Calculated properties

Formula & System & Method & Remark & Initial-state mean Bader charge of the surface silicon atoms that go on to bond 1 added F [e] & Mean Bader charge of surface Si bonded to 1 added F, after modification [e] & Starting mean length of the surviving Si–N back bonds at surface Si to which 1 added F will be bonded [Å] & Average length of the unbroken Si–N back bonds after surface modification, for surface Si atoms with 1 added F attached [Å] \\
\hline
HF/β-Si$_3$N$_4$(0001) (reconstructed, initially bare, HF coverage 4.7 nm⁻²) & 1.50 nm^2 surface supercell & r2SCAN+rVV10 & a rebuilt layer, which a real surface needn't reach & 3.10 & 3.27 & 1.726 & 1.715 \\